DFT results

Within derived from a search for surface states (r²SCAN), orthorhombic Al$_2$InAs$_3$ (Cmc2$_1$) (remark: may differ on a face or cut of like energy) is found to have a semilocal E$_g$(surface)/E$_g$(bulk) of 97 %.

Within HSE06, triclinic Ta$_3$IrIn$_3$Bi$_8$AsO$_{28}$ (P1) is found to have a computed energy band gap of 2.4 eV.